DFT results

r2SCAN+rVV10 with HSE06 band edges gives Im-3m Li(100) on I41/a CaZnF4(001) (remark: this method failed a lab check: a barrier's change between two metals on one substrate) an electron injection barrier of 0.76 eV and a hole injection barrier of 7.07 eV.

r²SCAN gives crystalline WAlN2 on amorphous HfSiO4 with 4.5 O/nm² between them (remark: a learned potential made the glass; this method failed its lab check) an effective work function of 4.571 eV.

r²SCAN predicts that crystalline PtTa on amorphous ZrO2 (remark: a learned potential made the glass; this method failed its lab check) has an effective work function of 4.113 eV.

r2SCAN+rVV10 gives P-3m1 CaZn2As2(10-11) on P4mm BaTiO3(100) a work of separation per unit area of 1.20 J/m², a minimum interfacial distance of 2.29 angstrom and a potential step due to the interface dipole of 0.00 eV.

r2SCAN+rVV10 with HSE06 band edges predicts that the Fm-3m LiBr(100)/P21/c HfO2(10-1) interface has a band offset VBM(LiBr) − VBM(HfO2) of 0.30 eV and a band offset CBM(LiBr) − CBM(HfO2) of 0.77 eV.

r2SCAN+rVV10 gives Cu3Au(111) on top of HfC(110) (rock salt structure) an equilibrium interfacial distance d_0 of 1.95 angstrom.

HSE06 with spin–orbit coupling predicts that the Ge–Si0.28125Ge0.59375Sn0.125 heterointerface on a (001) Ge substrate has a band offset CBM(Si0.28125Ge0.59375Sn0.125) − CBM(Ge) of 0.019 eV, a band offset VBM(Ge) − VBM(Si0.28125Ge0.59375Sn0.125) of 0.028 eV, a calculated energy gap of Ge of 0.716 eV and a calculated energy gap of Si0.28125Ge0.59375Sn0.125 of 0.763 eV.

r2SCAN with hybrid band edges predicts that a-AlO1.29N0.14 on top of 1L WSe2 (remark: a learned potential made the glass; this method failed its lab check) has a band offset CBM(Al1O1.29N0.14) − CBM(WSe2) of 1.203 eV and a band offset VBM(WSe2) − VBM(Al1O1.29N0.14) of 3.514 eV.

r2SCAN+rVV10 with HSE06 band edges gives a WSTe/ZrS2 heterobilayer (remark: unreliable, as it has next to no gap; this method failed a lab check: barrier for holes) a band offset VBM(ZrS2) − VBM(WSTe) of -1.777 eV.

r2SCAN+rVV10 gives Pd(001) on top of BeAl2O4(101) (olivine structure) an equilibrium interfacial distance d_0 of 1.32 angstrom.

r2SCAN with HSE06 band edges gives the Si(110)/Cu3Se2 interface (remark: this method failed its lab check) an electron injection barrier of 0.39 eV and a hole injection barrier of 0.73 eV.

r2SCAN with HSE06 band edges gives SrSi on Si(001), with segregated W (remark: this method failed its lab check) an electron injection barrier of 0.47 eV and a hole injection barrier of 0.65 eV.

r2SCAN+rVV10 with HSE06 band edges predicts that the Fm-3m HfO2(110)/P21/c Ba3As14(010) interface has a band offset VBM(HfO2) − VBM(Ba3As14) of -2.87 eV and a band offset CBM(HfO2) − CBM(Ba3As14) of 0.80 eV.

r2SCAN+rVV10 gives P42/nmc Zn3P2(001)/Cmc21 Cs2Se3(010) a work of separation per unit area of 0.73 J/m², a minimum interfacial distance of 2.44 angstrom and a potential step due to the interface dipole of 1.18 eV.

r2SCAN+rVV10 predicts that I4/mmm MoSi2(001)/Cmcm CaPtO3(011) has a minimum interfacial distance of 1.61 angstrom and a potential step due to the interface dipole of -1.52 eV.

r2SCAN+rVV10 with HSE06 band edges gives the I4mm BaSrTi2O6(100) [perovskite (110)]/Pnma GeSe(001) interface a band offset VBM(BaSrTi2O6) − VBM(GeSe) of -2.66 eV and a band offset CBM(BaSrTi2O6) − CBM(GeSe) of -0.68 eV.

HSE06 predicts that the F-43m InP(110)/F-43m AlSb(110) interface (remark: this method missed its lab check) has a band offset CBM(InP) − CBM(AlSb) of -0.94 eV.

r²SCAN predicts that amorphous Zr1O1.45N0.36 on 4H-SiC (remark: a learned potential made the glass) has a volumetric mass density of the gate dielectric of 5.311 g cm⁻³ and an ion-clamped dielectric constant of the insulator of 5.245.

r2SCAN+rVV10 with HSE06 band edges predicts that a BiOBr/Sb2Te2Se heterobilayer has a band offset CBM(BiOBr) − CBM(Sb2Te2Se) of -0.404 eV.

HSE06 with spin–orbit coupling gives the In0.5Ga0.5As0.1875P0.375Sb0.4375–In0.8125Al0.1875As0.6875P0.3125 heterointerface on a (001) In0.4375Ga0.5625As substrate a calculated energy gap of In0.8125Al0.1875As0.6875P0.3125 of 1.051 eV.

r2SCAN+rVV10 gives Fm-3m NiSi2(111) on Pnma BaSi2O5(100) a minimum interfacial distance of 3.37 angstrom and a potential step due to the interface dipole of 0.58 eV.

r2SCAN+rVV10 with HSE06 band edges gives a PtS2/W0.25Mo0.75S2 heterobilayer (remark: this method failed a lab check: barrier for holes) a band offset VBM(Mo0.75W0.25S2) − VBM(PtS2) of 0.742 eV.

r2SCAN+rVV10 predicts that Li(110) on top of MoC(10−11) (tungsten carbide structure) has an interface separation energy of 1.98 J/m², an adhesion work (no more than twice the surface energy of the metal) of 1.10 J/m², an equilibrium contact angle of 0 deg and an equilibrium interfacial distance d_0 of 1.87 angstrom.

r2SCAN+rVV10 with HSE06 band edges gives an I4/mmm ZrAl3(001) contact to Pnma LaInO3(001) (remark: this method failed a lab check: a barrier's change between two metals on one substrate) an electron injection barrier of 0.67 eV and a hole injection barrier of 3.68 eV.